DFT results

## Na2PtS2 (Cmc21), light: 405, lifetime: 1, gap: G0W0, bands: semilocal
AMSET (on r2SCAN's bands) results
electron drift mobility in the PV cell: 15.8 cm²/Vs
μ_p in the cell: 3.6 cm²/Vs

## GaAsSe (Pnma, orthorhombic), light: 638, lifetime: 1, gap: G0W0, bands: semilocal
AMSET (on r2SCAN's bands) results
electron drift mobility in the PV cell: 287.9 cm²/Vs
μ_p in the cell: 70.3 cm²/Vs

## BaCdPF (P4/nmm), light: 620, lifetime: 1, gap: HSE06, bands: semilocal
AMSET (on r2SCAN's bands) results
electron drift mobility in the PV cell: 67.5 cm²/Vs
μ_p in the cell: 15.0 cm²/Vs

## InAgBa2P2F2 (P-4m2, tetragonal), light: 1069, lifetime: 1, gap: HSE06, bands: semilocal
AMSET (on r2SCAN's bands) results
electron drift mobility in the PV cell: 71.6 cm²/Vs
μ_p in the cell: 14.8 cm²/Vs

## NaSrAsS4 (Ama2), light: 405, lifetime: 1, gap: HSE06, bands: semilocal, shift: -0.33
AMSET (on r2SCAN's bands) results
remark: with an input set by hand
electron drift mobility in the PV cell: 15.6 cm²/Vs
μ_p in the cell: 5.4 cm²/Vs

## ZnSrAsF (P4/nmm, tetragonal)
AMSET (on r2SCAN's bands) results
electron drift mobility in the PV cell: 93.6 cm²/Vs
μ_p in the cell: 24.5 cm²/Vs

## Ho2S3 (Pnma), light: sun, lifetime: 1, gap: HSE06, bands: semilocal, shift: 0.33
AMSET (on r2SCAN's bands) results
remark: with an input set by hand
electron drift mobility in the PV cell: 69.1 cm²/Vs
μ_p in the cell: 28.7 cm²/Vs

## GaSr2LiAs2F2 (P-4m2, tetragonal)
AMSET (on r2SCAN's bands) results
electron drift mobility in the PV cell: 91.9 cm²/Vs
μ_p in the cell: 17.6 cm²/Vs

## GaMgAgSe3 (Cm, monoclinic)
AMSET (on r2SCAN's bands) results
electron drift mobility in the PV cell: 358.1 cm²/Vs
μ_p in the cell: 25.7 cm²/Vs

## ZnBaOSe (Cmcm, orthorhombic), light: lamp, lifetime: 1, gap: HSE06, bands: semilocal
AMSET (on r2SCAN's bands) results
electron drift mobility in the PV cell: 35.2 cm²/Vs
μ_p in the cell: 14.2 cm²/Vs

## AlYSe3 (Pm, monoclinic)
AMSET (on r2SCAN's bands) results
electron drift mobility in the PV cell: 16.2 cm²/Vs
μ_p in the cell: 5.9 cm²/Vs

## CuZn2InSe4 (I-42m)
AMSET (on r2SCAN's bands) results
electron drift mobility in the PV cell: 983.6 cm²/Vs
μ_p in the cell: 41.2 cm²/Vs

## BeMgSi2P4 (I-4, tetragonal)
AMSET (on r2SCAN's bands) results
electron drift mobility in the PV cell: 588.2 cm²/Vs
μ_p in the cell: 201.3 cm²/Vs

## Bi2Sr5Te2S6 (P-3m1, trigonal)
AMSET (on r2SCAN's bands) results
electron drift mobility in the PV cell: 106.0 cm²/Vs
μ_p in the cell: 16.3 cm²/Vs

## ordered Cd0.5Zn0.5Te (I-42d, tetragonal)
AMSET (on r2SCAN's bands) results
electron drift mobility in the PV cell: 673.6 cm²/Vs
μ_p in the cell: 57.7 cm²/Vs

## KSi3As3 (Pbam)
AMSET (on r2SCAN's bands) results
electron drift mobility in the PV cell: 55.8 cm²/Vs
μ_p in the cell: 2.3 cm²/Vs

## CuCd2GaTe4 (I-42m)
AMSET (on r2SCAN's bands) results
electron drift mobility in the PV cell: 1315.2 cm²/Vs
μ_p in the cell: 67.5 cm²/Vs

## GaLaTe2 (R-3m, rhombohedral), light: 405, lifetime: 1, gap: HSE06, bands: semilocal
AMSET (on r2SCAN's bands) results
electron drift mobility in the PV cell: 27.0 cm²/Vs
μ_p in the cell: 103.2 cm²/Vs

## ScInTe3 (Cmc21)
AMSET (on r2SCAN's bands) results
electron drift mobility in the PV cell: 63.9 cm²/Vs
μ_p in the cell: 108.4 cm²/Vs

## AlCuGeSe4 (I-4, tetragonal)
AMSET (on r2SCAN's bands) results
electron drift mobility in the PV cell: 117.7 cm²/Vs
μ_p in the cell: 50.6 cm²/Vs

## SnTi2O6 (P-31m, trigonal)
AMSET (on r2SCAN+U's bands) results
electron drift mobility in the PV cell: 55.6 cm²/Vs
μ_p in the cell: 25.9 cm²/Vs

## ZrMgN2 (I41/amd, tetragonal), light: sun, lifetime: 1, gap: HSE06, bands: semilocal
AMSET (on r2SCAN's bands) results
electron drift mobility in the PV cell: 461.7 cm²/Vs
μ_p in the cell: 121.0 cm²/Vs

## ordered In0.75Al0.25P (I-42m, tetragonal), light: 638, lifetime: 1, gap: HSE06, bands: semilocal, shift: -0.08
AMSET (on r2SCAN's bands) results
remark: with an input set by hand
electron drift mobility in the PV cell: 1366.4 cm²/Vs
μ_p in the cell: 111.3 cm²/Vs

## ordered CdSe0.2S0.8 (R3m, rhombohedral)
AMSET (on r2SCAN's bands) results
electron drift mobility in the PV cell: 310.0 cm²/Vs
μ_p in the cell: 32.4 cm²/Vs